DFT results

[EAM (force field)] Ni7Pt3(110) surface [Pmm2], 6.3 Å slab: γ_surf = 2.1 J/m²
[PBEsol] GeS5Sc6(010) surface [C2/m], 5.5 Å slab: γ_surf = 1.2 J/m²
[EAM (force field)] AgAu(001) surface [Pmma], 5.0 Å slab: γ_surf = 0.9 J/m²
[r2SCAN+rVV10] NiSn [P6/mmm], (10-11) surface, 8.3 Å film: γ_surf = 1.5 J/m²
[mBEEF] HMgN(110) surface [Ama2], 7.0 Å slab: γ_surf = 1.0 J/m²
[r2SCAN+D3(BJ)] Au2Zn3(10-10) surface [P-3m1], 11.1 Å slab: γ_surf = 1.5 J/m²
[HSE06] HfAs [Cmcm], (001) surface, 10.9 Å film (remark: doubtful: it includes the strain energy of another functional's geometry): γ_surf = 1.9 J/m²
[PBEsol] FeNi4Pd(100) surface [C2/m], 15.1 Å slab: γ_surf = 2.6 J/m²
[HSE06] Zn5Se2Te3 [Imm2], (100) surface, 4.2 Å film: γ_surf = 0.2 J/m²
[HSE12] Y2IrSi [Amm2], (010) surface, 10.3 Å film (remark: doubtful: it includes the strain energy of another functional's geometry): γ_surf = 1.4 J/m²
[PET-OMat-S (machine-learned potential)] As2Nb(100) surface [C2/m], 4.1 Å slab: γ_surf = 0.9 J/m²
[vdW-DF-cx] Ba3CuIn(010) surface [C2/m], 8.6 Å slab (remark: doubtful: it includes the strain energy of another functional's geometry): γ_surf = 0.7 J/m²
[HSEsol] Fe2Pt3(100) surface [Fdd2], 9.2 Å slab (remark: doubtful: it includes the strain energy of another functional's geometry): γ_surf = 1.6 J/m²
[AM05] Ag2Cu3Al8 [Cmmm], (110) surface, 13.7 Å film (remark: doubtful: it includes the strain energy of another functional's geometry): γ_surf = 1.2 J/m²
[r2SCAN+D4] hcp Ca(0001) surface, 19.2 Å slab (remark: doubtful: it includes the strain energy of another functional's geometry): γ_surf = 0.5 J/m²
[PBEsol] MgNi3 [P63/mmc], (10-10) surface, 8.9 Å film: γ_surf = 1.6 J/m²
[PBEsol] rock-salt ILi(110) surface, 6.3 Å slab: γ_surf = 0.3 J/m²
[PBEsol] Fe4Ir5V4(100) surface [I4/m], 9.4 Å slab (remark: doubtful): γ_surf = 3.5 J/m²
[MACE-MPA-0 (machine-learned potential)] hexagonal close-packed Ni(11-20) surface, 3.7 Å slab: γ_surf = 2.3 J/m²; vs experiment: Ni (Fm-3m): mean surface energy 2.28 J/m²
[PET-OMat-S+D3(BJ) (machine-learned potential)] AsCd4ISe2(100) surface [I-42m], 9.3 Å slab: γ_surf = 0.5 J/m²
[LDA] O4RuW(100) surface [Cmmm], 10.2 Å slab (remark: doubtful: it includes the strain energy of another functional's geometry): γ_surf = 2.0 J/m²
[PET-OMat-S (machine-learned potential)] Ir5Ta(010) surface [Cmmm], 5.8 Å slab: γ_surf = 2.5 J/m²
[MACE-MPA-0 (machine-learned potential)] TaNiSi [Pnma], (100) surface, 12.3 Å film: γ_surf = 3.0 J/m²
[WC] CoPdAu2Sn4 [C2/m], (010) surface, 6.2 Å film (remark: doubtful: it includes the strain energy of another functional's geometry): γ_surf = 1.1 J/m²
[WC] BGa3N2P2(11-20) surface [P3m1], 6.7 Å slab (remark: doubtful: it includes the strain energy of another functional's geometry): γ_surf = 0.7 J/m²
[HSE06] Ag2Cr2MnS6(110) surface [C2/m], 10.1 Å slab: γ_surf = 0.7 J/m²
[PBEsol] MnFe4 [Fmmm], (010) surface, 7.8 Å film (remark: doubtful): γ_surf = 2.9 J/m²
[r2SCAN] CuRh3(11-20) surface [R-3m], 8.0 Å slab: γ_surf = 2.4 J/m²
[PBEsol] In2Pd4Ti3(0001) surface [P-3m1], 8.5 Å slab: γ_surf = 1.9 J/m²
[r2SCAN] Mo10W(100) surface [C2/m], 4.8 Å slab: γ_surf = 3.2 J/m²
[PBEsol] CuGe2P3(010) surface [Cc], 17.0 Å slab: γ_surf = 0.9 J/m²
[HSE06] Sc5SnTe5 [C2/m], (100) surface, 12.2 Å film (remark: doubtful: it includes the strain energy of another functional's geometry): γ_surf = 1.0 J/m²